DFT results

Compound; Case; Method; Remark; Energy change on desorption of the gaseous product [eV]
amorphous SiO2 with 4.1 F per nm²; "etch step (*O)SiF3 + CF3(g) → *OCF3 + SiF3(g) (CF3• breaking the last Si-O back bond, from the O side; once the site has reacted with 1 HF), at a site where one Si atom starts bonded to F at 1.56, F at 1.56, F at 1.57, O at 1.60 Å, 1.45 nm² cell"; HSE06-D3(BJ)//r2SCAN+rVV10; "not checked against measurements; includes a rearrangement after desorption; one patch of a glass that a learned potential made; one site of one small amorphous model; the surface is metastable, as it has a lower form"; -0.15